DFT results

formula  space group  case  functional  remark  energy of formation [eV]
Ti5Hf2C2N5  C2/m  neutral Hf vacancy, 42-atom cell, from the pure elements  TM  doubtful: it includes the strain energy of another functional's geometry  4.83